First-principles data

GaAlAs2 (P-4m2) with Cd on 12.5% of the Ga sites (1.4×10²¹ cm⁻³), ordered alloy, periodic array of neutral dopants, at the undoped r2SCAN lattice, no spin-orbit coupling | TASK on r2SCAN geometries (remark: not checked against measurements) | free holes per dopant 1